Computed values

Within r2SCAN meta-GGA, monoclinic CuSn2Sb3 (Cm, no. 8) is found to have a DOS within ~0.4 eV of EF of 0.197 states/eV per atom. CaLaIrZn (Amm2) (-1.5% uniaxial strain along [001]) was studied in r2SCAN meta-GGA, where its longest Ca bond length in the first coordination shell equals 3.210 angstrom and its average lateral strain equals 0.417 %. Within r2SCAN meta-GGA, hexagonal Mn3GeSn2 (P6/mmm, no. 191) (ferromagnetic configuration) is found to have a formation energy of -0.03 eV atom⁻¹. cubic MnHg3Se4 (P-43m, no. 215) ((111)-plane biaxial strain: +1%, cell clamped out of plane) was studied in r2SCAN+rVV10, where its magnetic moment equals 0.62 μB per atom. Within DFT (PBEsol), rhombohedral Sc2Co3Sn2 (R3m, no. 160) is found to have a volume per atom of 16.0 Å^3/atom. monoclinic Rh6PtCu (C2/m, no. 12) was studied in MACE-MPA-0 (machine-learned potential) (remark: without LO-TO splitting), where its maximum zone-center phonon frequency (no LO-TO splitting) equals 205 1/cm. Within r2SCAN meta-GGA, orthorhombic Li7Cu (Cmmm, no. 65) is found to have a volume per atom of 18.2 Å^3/atom. monoclinic Pb7STe6 (C2/m, no. 12) (+0.5% biaxial strain parallel to (001)) was studied in r2SCAN meta-GGA, where its longest S bond length in the first coordination shell equals 3.086 angstrom and its strain component in the direction normal to (001) equals -0.363 %. Within PBEsol+SOC, tetragonal LaAu2Si2 (P4/nmm, no. 129) is found to have a DOS within ~0.2 eV of EF of 0.297 states/eV per atom. Within GAM, NbMoSe4 (Pmma) (remark: doubtful: it includes the strain energy of another functional's geometry) is found to have a formation energy of -0.32 eV atom⁻¹. Within PET-MAD-S 1.6 (machine-learned potential), orthorhombic Sc4CSeS (Imma, no. 74) (remark: without LO-TO splitting) is found to have a maximum zone-center phonon frequency (no LO-TO splitting) of 478 1/cm. Within r2SCAN meta-GGA, rhombohedral Ge4SnSTe4 (R-3m, no. 166) (at a pressure of 0.5 GPa) is found to have a relative volume variation of -0.931 %. Within r2SCAN+D3(BJ), rhombohedral CaSbS3 (R-3, no. 148) is found to have a formation energy of -1.02 eV atom⁻¹. Within r2SCAN meta-GGA, orthorhombic Ga2Al2AsSb3 (Fmm2, no. 42) (Aem2 ordering) is found to have a ΔE relative to the Pmm2 configuration of -3.075 meV per atom. tetragonal K2AlH5 (P4/mmm, no. 123) was studied in HSE06 hybrid DFT, where its calculated lowest direct bandgap equals 3.705 eV, its GH equals 15.19 GPa, its Young's modulus E in the Hill approximation equals 36.73 GPa, its C11 equals 43.99 GPa, its C12 equals 1.58 GPa and its C13 equals 10.35 GPa. orthorhombic HfPd (Pmma, no. 51) was studied in HSE12s, where its calculated band gap equals 0.00 eV.